formula & symmetry & functional & density [g/cm³] & energy above competing phases [meV/atom] & cohesive energy [eV/atom] \\
\hline
Al$_{15}$Fe$_9$O$_{32}$ & C2/m, monoclinic & r2SCAN & 4.35 & 50 & 5.99 \\